Simulation summary

| Compound | Space group | Method | States at the Fermi level per eV per atom of its element (Ba 5d) | States at the Fermi level per eV per atom of its element (Sn 5s) | States at the Fermi level per eV per atom of its element (Sn 5p) |
|---|---|---|---|---|---|
| BaMgSn6 | P4/mmm | r²SCAN | 0.47 | 0.096 | 0.50 |